Calculated properties

[RPBE] near-interface Si dangling bond with three O back-bonds at SiO₂/Si-strained Si₀.₇₅Ge₀.₂₅(001), 3.6 Å into the amorphous SiO2 from interface 2, total charge 0, reaction: Si• + H2O → Si-OH + H (remark: one path at one site in one model; the bonds that change differ from those named; the released atom ends up bonded, not free; more than one step, with one saddle converged; not checked against measurements): energy of the transition state relative to the neutral dangling bond alone and H2O in the gas = 0.57 eV
[HSE06 hybrid DFT] Si dangling bond with two Si and one O back bonds near the Si(001)/HfSiO₄ interface, 0.7 Å into the Si from interface 1, the upper (001) face of Si against HfSiO4, total charge 0, reaction: Si• + H2O → Si-OH + H (remark: one path at one site in one model; the released atom ends up bonded, not free; more than one step, with one saddle converged; not checked against measurements): energy of the transition state relative to the neutral dangling bond alone and H2O in the gas = 0.46 eV